{"formula": "A15 IrMo3", "case": "Ti-on-Mo substitution (Ti_Mo), 1 out of 24", "xc": "PBEsol", "density of electronic states g(E) within roughly 0.4 eV on either side of the Fermi level [states/eV per atom]": 1.056}